DFT results

[HSE12] LaSb (P4/mmm) (remark: doubtful: it includes the strain energy of another functional's geometry): energy per atom referenced to the Pm-3m structure = -36.40 meV/atom
[revTPSS] MgSc3O (Cmmm) (remark: doubtful: it includes the strain energy of another functional's geometry): energy per atom referenced to the Pm-3m structure = 17.34 meV/atom